Relaxed structures from a DFT study of Zr substituting for Hf at the (-111) twin boundary in monoclinic HfO2

They can include metastable forms and reference structures, such as a clean host or a free molecule. Learned potentials proposed many of the starting structures, and made any amorphous part.

A periodic cell (Hf119O240Zr), relaxed in r2SCAN:
360
Lattice="10.2331 -6.5272 0 9.9524 6.5272 0 3.0351 1.2752 31.4417" pbc="T T T"
O 1.64 0.7 0.038
O 8.369 0.7 0.038
O 15.097 0.699 0.038
O 10.007 -2.741 0.265
O 6.503 3.786 0.265
O 13.231 3.786 0.265
Hf 9.939 -4.95 0.52
O 6.261 -0.584 0.466
O 12.989 -0.584 0.466
Hf 6.435 1.578 0.52
Hf 13.163 1.578 0.52
O 9.485 5.944 0.466
Hf 8.269 -1.391 0.732
Hf 14.997 -1.391 0.732
Hf 11.492 5.137 0.732
Hf 5.057 -2.08 1.131
Hf 11.785 -2.08 1.131
Hf 8.281 4.447 1.131
O 6.979 -2.949 1.232
O 13.707 -2.949 1.232
Hf 3.256 1.536 1.245
Hf 9.985 1.535 1.245
Hf 16.713 1.536 1.245
O 10.202 3.578 1.232
O 3.471 -0.625 1.578
O 10.199 -0.625 1.578
O 16.928 -0.625 1.578
O 11.506 -4.098 1.829
O 8.001 2.429 1.829
O 14.729 2.429 1.829
O 8.725 -4.912 2.145
O 5.22 1.616 2.145
O 11.948 1.616 2.145
O 7.996 -0.94 2.79
O 14.724 -0.94 2.79
O 11.22 5.588 2.79
O 5.217 -1.772 3.172
O 11.945 -1.772 3.173
O 8.441 4.755 3.173
O 3.023 1.327 3.416
O 9.751 1.326 3.416
O 16.48 1.326 3.416
Hf 3.205 -0.86 3.701
Hf 9.933 -0.86 3.702
Hf 16.662 -0.86 3.702
O 9.774 -2.899 3.823
O 6.27 3.628 3.823
O 12.998 3.628 3.823
Hf 11.724 -3.817 3.974
Hf 8.22 2.71 3.974
Hf 14.948 2.71 3.974
Hf 8.482 -4.459 4.143
Hf 4.977 2.068 4.144
Hf 11.706 2.068 4.144
O 10.428 -5.345 4.319
O 6.924 1.182 4.319
O 13.652 1.182 4.319
Hf 6.738 -0.851 4.399
Hf 13.466 -0.851 4.399
Hf 9.962 5.676 4.399
O 6.969 -3.042 4.71
O 13.697 -3.043 4.71
O 10.193 3.485 4.71
O 4.746 0.042 4.91
O 11.474 0.042 4.91
O 18.203 0.042 4.91
O 8.662 -0.749 5.295
O 15.39 -0.749 5.295
O 11.886 5.778 5.294
O 11.518 -3.359 5.964
O 8.014 3.167 5.964
O 14.742 3.167 5.964
O 8.715 -4.181 6.333
O 5.211 2.346 6.333
O 11.939 2.346 6.333
O 6.491 -1.076 6.549
O 13.219 -1.076 6.55
O 9.714 5.451 6.549
Hf 6.73 -3.268 6.857
Hf 13.459 -3.268 6.857
Hf 9.954 3.259 6.857
O 3.035 1.223 6.972
O 9.764 1.223 6.972
O 16.492 1.223 6.972
Hf 4.983 0.332 7.105
Hf 11.711 0.332 7.106
Hf 18.44 0.332 7.104
Hf 1.737 -0.329 7.297
Hf 8.466 -0.329 7.298
Hf 15.194 -0.329 7.297
O 3.685 -1.221 7.429
O 10.414 -1.221 7.43
O 17.142 -1.221 7.429
Hf 10.223 -3.256 7.545
Hf 6.719 3.271 7.545
Hf 13.447 3.271 7.544
O 10.463 -5.449 7.852
O 6.959 1.079 7.853
O 13.686 1.079 7.853
O 8.238 -2.343 8.068
O 14.967 -2.344 8.068
O 11.462 4.184 8.068
O 12.163 -3.165 8.437
O 8.659 3.362 8.438
O 15.387 3.362 8.437
O 4.788 0.752 9.106
O 11.514 0.752 9.108
O 18.244 0.751 9.106
O 1.974 -0.04 9.491
O 8.703 -0.039 9.493
O 15.431 -0.04 9.491
O 9.985 -3.481 9.691
O 6.48 3.044 9.692
O 13.208 3.045 9.691
Hf 6.713 0.855 10.005
Hf 13.438 0.854 10.002
Hf 20.168 0.853 10.002
O 6.526 -1.179 10.083
O 13.253 -1.179 10.081
O 9.749 5.347 10.084
Hf 8.472 -2.065 10.258
Hf 15.2 -2.066 10.257
Hf 11.695 4.461 10.257
Hf 11.957 -2.707 10.427
Hf 8.453 3.817 10.43
Hf 15.182 3.82 10.427
O 13.907 -3.625 10.579
O 10.403 2.902 10.579
O 17.131 2.902 10.578
Hf 3.516 0.862 10.698
Hf 10.241 0.863 10.704
Hf 16.972 0.863 10.698
O 10.426 -1.323 10.987
O 17.155 -1.324 10.985
O 13.65 5.203 10.985
O 11.736 -4.753 11.228
O 8.232 1.775 11.235
O 14.96 1.775 11.228
O 5.452 0.94 11.61
O 12.181 0.942 11.612
O 18.91 0.944 11.61
O 8.23 -1.614 12.257
O 14.956 -1.61 12.254
O 11.454 4.916 12.255
O 12.177 -2.426 12.572
O 8.672 4.098 12.574
O 15.401 4.101 12.572
O 3.25 0.627 12.823
O 9.977 0.628 12.828
O 16.705 0.629 12.822
O 9.976 -3.575 13.171
Hf 10.193 -1.532 13.158
Hf 16.92 -1.533 13.154
O 6.467 2.952 13.165
O 13.201 2.952 13.17
Hf 13.418 4.994 13.156
Hf 11.897 -4.445 13.268
Hf 8.392 2.088 13.286
Hf 15.122 2.081 13.269
Hf 5.18 1.392 13.667
Hf 11.911 1.393 13.669
Hf 18.637 1.395 13.668
Hf 7.014 -1.574 13.881
Hf 13.743 -1.576 13.88
O 7.185 0.583 13.931
O 13.92 0.585 13.937
O 20.648 0.588 13.94
Hf 10.24 4.952 13.878
O 13.673 -3.785 14.137
O 10.184 2.747 14.13
O 16.899 2.744 14.137
O 18.54 -0.692 14.348
O 5.079 -0.699 14.365
O 11.81 -0.698 14.364
O 8.923 -1.322 14.724
O 15.653 -1.329 14.722
O 12.149 5.205 14.723
O 5.329 2.228 15.529
O 12.063 2.228 15.532
O 18.788 2.228 15.532
O 8.087 3.196 15.718
O 11.59 -3.285 15.756
O 14.815 3.239 15.757
O 6.961 -1.933 16.071
O 13.689 -1.935 16.071
O 10.186 4.588 16.068
O 3.536 0.36 16.205
O 10.264 0.36 16.201
O 16.977 0.368 16.186
Hf 13.618 -4.093 16.356
Hf 10.116 2.431 16.351
Hf 16.839 2.44 16.355
Hf 5.006 -1.131 16.522
Hf 11.735 -1.131 16.522
Zr 18.461 -1.12 16.523
Hf 8.434 -0.539 16.734
Hf 15.158 -0.541 16.732
Hf 11.66 5.986 16.732
O 6.445 0.322 16.93
O 13.173 0.321 16.931
O 19.906 0.325 16.937
Hf 10.156 -4.131 17.016
Hf 6.652 2.385 17.01
Hf 13.379 2.39 17.018
O 9.875 -1.952 17.317
O 16.601 -1.958 17.314
O 13.1 4.573 17.316
O 12.069 -5.025 17.556
O 8.566 1.501 17.56
O 15.292 1.501 17.559
O 4.615 2.53 17.951
O 11.343 2.532 17.953
O 18.07 2.533 17.952
O 12.077 -1.701 18.496
O 8.573 4.814 18.501
O 15.302 4.826 18.496
O 14.873 -0.851 18.873
O 8.144 -0.849 18.874
O 11.368 5.677 18.874
O 10.342 -3.932 19.177
O 6.837 2.594 19.175
O 13.566 2.595 19.178
Hf 13.342 4.782 19.45
Hf 10.118 -1.745 19.451
Hf 16.847 -1.749 19.451
O 3.595 0.302 19.507
O 10.324 0.303 19.508
O 17.055 0.3 19.502
Hf 11.859 -5.346 19.695
Hf 8.354 1.182 19.696
Hf 15.084 1.18 19.695
Hf 4.864 1.862 19.887
Hf 11.592 1.862 19.888
Hf 18.32 1.862 19.887
O 13.137 -3.799 20.092
Hf 6.623 -1.762 20.106
Hf 13.351 -1.762 20.105
O 9.633 2.727 20.097
O 16.361 2.727 20.093
Hf 9.849 4.765 20.109
O 6.385 0.422 20.424
O 13.115 0.421 20.424
O 19.842 0.421 20.423
O 8.603 -2.644 20.658
O 15.332 -2.645 20.658
O 11.828 3.884 20.659
O 11.414 -1.819 21.016
O 7.908 4.709 21.018
O 14.638 4.708 21.016
O 8.571 0.696 21.683
O 15.301 0.695 21.682
O 11.795 7.224 21.682
O 4.64 1.557 22.058
O 11.369 1.557 22.059
O 18.097 1.557 22.057
O 6.86 -1.548 22.27
O 13.589 -1.548 22.27
O 10.084 4.98 22.271
Hf 6.625 0.641 22.575
Hf 13.354 0.64 22.574
Hf 20.082 0.641 22.574
O 10.324 -3.844 22.657
O 6.819 2.683 22.657
O 13.548 2.682 22.657
Hf 8.369 -2.952 22.84
Hf 15.097 -2.952 22.84
Hf 11.593 3.574 22.841
Hf 11.621 -2.301 23.005
Hf 8.116 4.226 23.006
Hf 14.845 4.226 23.005
O 9.666 -1.409 23.188
O 16.394 -1.409 23.189
O 12.89 5.119 23.188
Hf 3.131 0.634 23.27
Hf 9.86 0.634 23.27
Hf 16.589 0.633 23.27
O 13.129 -3.706 23.575
O 9.625 2.821 23.575
O 16.354 2.821 23.574
O 5.116 -0.283 23.787
O 11.845 -0.283 23.787
O 18.573 -0.282 23.787
O 7.914 0.578 24.162
O 14.642 0.577 24.162
O 21.37 0.577 24.162
O 15.304 -3.434 24.829
O 11.8 3.094 24.829
O 18.528 3.094 24.828
O 11.386 -2.609 25.187
O 7.882 3.918 25.187
O 14.61 3.918 25.186
O 3.371 0.853 25.42
O 10.099 0.853 25.421
O 16.828 0.853 25.421
Hf 13.366 -3.491 25.739
Hf 9.862 3.036 25.74
Hf 16.59 3.036 25.739
O 6.853 -1.453 25.752
O 13.581 -1.454 25.752
O 10.076 5.074 25.752
Hf 11.621 -0.588 25.957
Hf 18.35 -0.588 25.957
Hf 14.845 5.939 25.957
Hf 8.13 0.094 26.149
Hf 14.859 0.094 26.149
Hf 11.354 6.621 26.148
O 6.161 0.972 26.337
O 12.889 0.972 26.337
O 19.618 0.972 26.337
Hf 9.871 -3.507 26.395
Hf 6.366 3.02 26.395
Hf 13.095 3.021 26.396
O 9.647 -1.32 26.668
O 16.376 -1.32 26.668
O 12.871 5.207 26.668
O 11.845 -4.403 26.971
O 8.34 2.124 26.971
O 15.069 2.124 26.971
O 14.64 -3.551 27.349
O 11.136 2.976 27.349
O 17.864 2.976 27.349
O 11.871 -1.258 27.892
O 18.599 -1.258 27.892
O 15.094 5.269 27.892
O 7.921 -0.224 28.288
O 14.649 -0.224 28.287
O 11.145 6.303 28.287
O 10.113 -3.298 28.529
O 6.608 3.229 28.529
O 13.337 3.229 28.529
Hf 9.834 -1.114 28.829
Hf 16.563 -1.114 28.829
Hf 13.058 5.413 28.829
O 3.312 0.954 28.915
O 10.041 0.954 28.915
O 16.769 0.954 28.915
Hf 8.05 1.816 29.111
Hf 14.779 1.816 29.111
Hf 21.507 1.816 29.111
Hf 4.749 2.406 29.322
Hf 11.478 2.406 29.322
Hf 18.206 2.406 29.322
Hf 13.1 -1.158 29.488
Hf 9.596 5.369 29.488
Hf 16.324 5.369 29.488
O 6.22 0.915 29.642
O 12.949 0.915 29.641
O 19.677 0.915 29.641
O 13.029 -3.316 29.773
O 9.524 3.211 29.773
O 16.253 3.211 29.773
O 8.399 -1.959 30.092
O 15.127 -1.96 30.091
O 11.622 4.568 30.092
O 11.153 -0.955 30.314
O 17.882 -0.955 30.314
O 14.377 5.572 30.314
O 7.56 2.6 31.12
O 14.289 2.6 31.12
O 21.017 2.6 31.12

A periodic cell (Hf119O240Zr), relaxed in r2SCAN:
360
Lattice="10.2331 -6.5272 0 9.9524 6.5272 0 3.0351 1.2752 31.4417" pbc="T T T"
O 1.641 0.698 0.037
O 8.369 0.698 0.037
O 15.098 0.698 0.037
O 10.007 -2.743 0.265
O 6.502 3.784 0.265
O 13.23 3.784 0.265
Hf 9.94 -4.951 0.519
O 6.261 -0.585 0.465
O 12.99 -0.585 0.465
Hf 6.435 1.576 0.519
Hf 13.164 1.576 0.519
O 9.485 5.942 0.465
Hf 8.269 -1.392 0.731
Hf 14.997 -1.393 0.731
Hf 11.493 5.135 0.731
Hf 5.057 -2.082 1.129
Hf 11.786 -2.082 1.129
Hf 8.281 4.445 1.129
O 6.979 -2.951 1.232
O 13.708 -2.951 1.232
Hf 3.257 1.534 1.244
Hf 9.985 1.534 1.244
Hf 16.714 1.534 1.244
O 10.203 3.576 1.232
O 3.471 -0.627 1.577
O 10.2 -0.627 1.577
O 16.928 -0.627 1.577
O 11.506 -4.1 1.828
O 8.001 2.427 1.828
O 14.73 2.427 1.828
O 8.725 -4.914 2.145
O 5.221 1.613 2.145
O 11.949 1.613 2.145
O 7.996 -0.941 2.79
O 14.725 -0.941 2.789
O 11.22 5.587 2.789
O 5.217 -1.774 3.171
O 11.946 -1.774 3.171
O 8.441 4.753 3.171
O 3.023 1.325 3.415
O 9.752 1.325 3.415
O 16.48 1.325 3.415
Hf 3.206 -0.862 3.701
Hf 9.934 -0.862 3.701
Hf 16.663 -0.862 3.7
O 9.775 -2.901 3.821
O 6.27 3.626 3.821
O 12.998 3.626 3.821
Hf 11.724 -3.819 3.973
Hf 8.22 2.708 3.973
Hf 14.948 2.708 3.973
Hf 8.482 -4.461 4.143
Hf 4.978 2.067 4.143
Hf 11.706 2.066 4.143
O 10.429 -5.347 4.319
O 6.924 1.18 4.319
O 13.652 1.18 4.318
Hf 6.738 -0.853 4.398
Hf 13.467 -0.853 4.398
Hf 9.962 5.674 4.398
O 6.969 -3.044 4.709
O 13.697 -3.044 4.709
O 10.193 3.483 4.709
O 4.746 0.04 4.909
O 11.475 0.04 4.909
O 18.203 0.04 4.909
O 8.662 -0.752 5.294
O 15.39 -0.751 5.294
O 11.886 5.776 5.294
O 11.519 -3.361 5.963
O 8.014 3.166 5.963
O 14.742 3.167 5.963
O 8.715 -4.183 6.332
O 5.211 2.344 6.332
O 11.939 2.344 6.332
O 6.491 -1.078 6.548
O 13.22 -1.078 6.548
O 9.715 5.449 6.548
Hf 6.73 -3.27 6.856
Hf 13.459 -3.27 6.856
Hf 9.954 3.257 6.856
O 3.035 1.222 6.97
O 9.764 1.222 6.971
O 16.492 1.222 6.971
Hf 4.983 0.33 7.103
Hf 11.712 0.33 7.103
Hf 18.44 0.33 7.103
Hf 1.737 -0.331 7.296
Hf 8.466 -0.331 7.296
Hf 15.194 -0.331 7.296
O 3.685 -1.222 7.429
O 10.414 -1.222 7.429
O 17.142 -1.222 7.429
Hf 10.224 -3.258 7.544
Hf 6.719 3.269 7.544
Hf 13.447 3.269 7.544
O 10.463 -5.45 7.851
O 6.958 1.077 7.851
O 13.687 1.077 7.851
O 8.238 -2.345 8.067
O 14.967 -2.345 8.067
O 11.462 4.182 8.067
O 12.164 -3.167 8.436
O 8.659 3.36 8.436
O 15.387 3.36 8.436
O 4.787 0.75 9.105
O 11.516 0.75 9.105
O 18.244 0.75 9.105
O 1.974 -0.041 9.491
O 8.703 -0.042 9.49
O 15.431 -0.042 9.491
O 9.985 -3.484 9.69
O 6.48 3.043 9.69
O 13.209 3.043 9.69
Hf 6.711 0.852 10.001
Hf 13.44 0.852 10.002
Hf 20.168 0.853 10.002
O 6.525 -1.181 10.081
O 13.254 -1.181 10.081
O 9.749 5.346 10.081
Hf 8.472 -2.067 10.257
Hf 15.2 -2.068 10.257
Hf 11.696 4.46 10.257
Hf 11.958 -2.71 10.427
Hf 8.453 3.818 10.427
Hf 15.182 3.818 10.427
O 13.908 -3.627 10.578
O 10.403 2.9 10.578
O 17.132 2.9 10.578
Hf 3.515 0.861 10.699
Hf 10.244 0.861 10.699
Hf 16.972 0.861 10.699
O 10.426 -1.326 10.984
O 17.155 -1.326 10.985
O 13.65 5.202 10.985
O 11.736 -4.754 11.229
O 8.232 1.773 11.227
O 14.96 1.773 11.228
O 5.453 0.94 11.61
O 12.182 0.94 11.61
O 18.91 0.94 11.61
O 8.229 -1.614 12.255
O 14.958 -1.614 12.255
O 11.453 4.912 12.255
O 12.176 -2.428 12.571
O 8.672 4.099 12.572
O 15.4 4.099 12.571
O 3.249 0.626 12.823
O 9.978 0.626 12.822
O 16.707 0.626 12.823
O 9.974 -3.577 13.167
Hf 10.192 -1.535 13.155
Hf 16.921 -1.535 13.156
O 6.47 2.95 13.167
O 13.199 2.95 13.168
Hf 13.416 4.992 13.156
Hf 11.896 -4.445 13.271
Hf 8.392 2.081 13.268
Hf 15.121 2.081 13.269
Hf 5.18 1.391 13.667
Hf 11.909 1.391 13.669
Hf 18.637 1.392 13.668
Hf 7.014 -1.577 13.88
Hf 13.743 -1.577 13.88
O 7.188 0.585 13.935
O 13.917 0.584 13.934
O 20.645 0.584 13.933
Hf 10.238 4.951 13.881
O 13.676 -3.785 14.132
O 10.17 2.741 14.136
O 16.899 2.742 14.135
O 5.08 -0.699 14.362
O 11.809 -0.699 14.362
O 18.537 -0.698 14.362
O 8.924 -1.323 14.722
O 15.652 -1.324 14.722
O 12.147 5.203 14.722
O 5.33 2.23 15.527
O 12.06 2.231 15.528
O 18.788 2.231 15.528
O 11.591 -3.297 15.745
O 8.083 3.243 15.749
O 14.814 3.235 15.751
O 6.96 -1.935 16.068
O 13.688 -1.936 16.067
O 10.184 4.592 16.069
O 3.534 0.36 16.2
O 10.267 0.36 16.202
O 16.992 0.361 16.2
Hf 13.616 -4.094 16.352
Hf 10.113 2.434 16.352
Hf 16.841 2.434 16.354
Hf 5.007 -1.13 16.521
Hf 11.736 -1.13 16.52
Hf 18.463 -1.131 16.52
Hf 8.434 -0.541 16.73
Hf 15.162 -0.54 16.731
Hf 11.658 5.986 16.732
O 6.441 0.322 16.93
O 13.172 0.322 16.929
O 19.9 0.321 16.927
Hf 10.155 -4.138 17.012
Hf 6.648 2.391 17.01
Hf 13.378 2.39 17.014
O 9.88 -1.955 17.311
O 16.604 -1.951 17.314
O 13.1 4.574 17.314
O 8.561 1.501 17.54
O 12.068 -5.027 17.555
O 15.292 1.5 17.556
O 4.609 2.532 17.949
O 11.341 2.533 17.951
O 18.072 2.532 17.95
O 12.08 -1.705 18.493
O 8.573 4.825 18.495
O 15.302 4.825 18.495
O 8.146 -0.86 18.867
O 14.873 -0.848 18.873
O 11.368 5.679 18.872
O 10.342 -3.933 19.175
O 6.827 2.601 19.168
O 13.566 2.594 19.175
Hf 10.12 -1.748 19.446
Hf 16.846 -1.743 19.448
Hf 13.343 4.782 19.448
O 3.595 0.303 19.506
O 10.335 0.299 19.503
O 17.053 0.304 19.506
Hf 11.859 -5.345 19.695
Zr 8.352 1.185 19.7
Hf 15.083 1.181 19.695
Hf 4.861 1.864 19.886
Hf 11.596 1.863 19.886
Hf 18.321 1.864 19.887
O 13.137 -3.799 20.093
Hf 6.623 -1.762 20.105
Hf 13.351 -1.761 20.104
O 9.641 2.732 20.098
O 16.361 2.728 20.091
Hf 9.849 4.771 20.105
O 6.377 0.419 20.428
O 13.116 0.422 20.424
O 19.842 0.423 20.423
O 8.604 -2.644 20.658
O 15.331 -2.642 20.658
O 11.83 3.886 20.658
O 11.414 -1.82 21.015
O 7.909 4.708 21.014
O 14.637 4.706 21.015
O 8.572 0.689 21.69
O 15.301 0.697 21.682
O 11.794 7.224 21.682
O 4.639 1.558 22.059
O 11.369 1.556 22.057
O 18.097 1.557 22.057
O 6.86 -1.548 22.27
O 13.588 -1.547 22.27
O 10.084 4.981 22.269
Hf 6.623 0.639 22.578
Hf 13.354 0.64 22.574
Hf 20.082 0.641 22.575
O 10.324 -3.844 22.656
O 6.82 2.682 22.653
O 13.548 2.683 22.656
Hf 8.369 -2.952 22.84
Hf 15.097 -2.952 22.839
Hf 11.592 3.575 22.838
Hf 11.621 -2.301 23.004
Hf 8.116 4.226 23.003
Hf 14.845 4.226 23.004
O 9.667 -1.409 23.191
O 16.395 -1.409 23.187
O 12.89 5.119 23.188
Hf 3.131 0.634 23.27
Hf 9.863 0.633 23.275
Hf 16.589 0.634 23.27
O 13.129 -3.705 23.574
O 9.625 2.821 23.574
O 16.353 2.821 23.574
O 5.116 -0.283 23.787
O 11.845 -0.283 23.787
O 18.573 -0.283 23.786
O 7.913 0.579 24.165
O 14.643 0.577 24.162
O 21.37 0.578 24.162
O 15.305 -3.435 24.827
O 11.8 3.093 24.828
O 18.528 3.093 24.828
O 11.387 -2.609 25.187
O 7.882 3.918 25.186
O 14.61 3.918 25.186
O 3.37 0.852 25.42
O 10.1 0.852 25.422
O 16.828 0.852 25.42
Hf 13.366 -3.492 25.739
Hf 9.861 3.036 25.739
Hf 16.59 3.036 25.739
O 6.852 -1.454 25.752
O 13.582 -1.454 25.751
O 10.077 5.073 25.75
Hf 11.622 -0.589 25.958
Hf 18.35 -0.588 25.956
Hf 14.845 5.939 25.957
Hf 8.13 0.093 26.15
Hf 14.859 0.093 26.148
Hf 11.354 6.621 26.148
O 6.16 0.971 26.339
O 12.889 0.971 26.337
O 19.618 0.972 26.337
Hf 9.871 -3.507 26.395
Hf 6.366 3.02 26.395
Hf 13.095 3.02 26.394
O 9.647 -1.321 26.668
O 16.376 -1.321 26.667
O 12.871 5.207 26.667
O 11.845 -4.404 26.97
O 8.34 2.124 26.971
O 15.069 2.124 26.97
O 14.64 -3.551 27.348
O 11.135 2.977 27.348
O 17.864 2.976 27.349
O 11.871 -1.26 27.892
O 18.599 -1.259 27.891
O 15.094 5.267 27.892
O 7.921 -0.226 28.288
O 14.649 -0.226 28.287
O 11.145 6.302 28.287
O 10.113 -3.3 28.529
O 6.608 3.228 28.529
O 13.336 3.228 28.528
Hf 9.834 -1.116 28.829
Hf 16.563 -1.115 28.828
Hf 13.058 5.412 28.829
O 3.313 0.952 28.913
O 10.041 0.952 28.913
O 16.77 0.952 28.914
Hf 8.05 1.815 29.111
Hf 14.779 1.815 29.11
Hf 21.508 1.815 29.11
Hf 4.749 2.404 29.321
Hf 11.478 2.404 29.321
Hf 18.206 2.404 29.322
Hf 13.101 -1.16 29.488
Hf 9.596 5.367 29.488
Hf 16.324 5.367 29.488
O 6.22 0.913 29.641
O 12.949 0.913 29.641
O 19.678 0.913 29.641
O 13.029 -3.318 29.773
O 9.524 3.21 29.773
O 16.253 3.21 29.773
O 8.399 -1.96 30.093
O 15.127 -1.96 30.093
O 11.623 4.567 30.093
O 11.154 -0.957 30.314
O 17.882 -0.957 30.313
O 14.377 5.57 30.314
O 7.561 2.598 31.119
O 14.289 2.598 31.119
O 21.018 2.598 31.119
